First-principles data

We ran r2SCAN+rVV10 on CoAl(110)/C-ended WC(0001) and found that its W_sep is 5.83 J m⁻², its min(W_sep, 2γ_metal) is 5.35 J m⁻², its equilibrium wetting angle θ_eq is 0 degrees and its interface spacing is 1.35 Å.
We ran r2SCAN+rVV10 on an orthorhombic ZrO2(110)/rhombohedral Al2O3(01-12) junction and found that its W_sep is 2.00 J m⁻², its smallest cross-interface atomic separation is 1.81 Å and its interface dipole potential is -0.272 eV.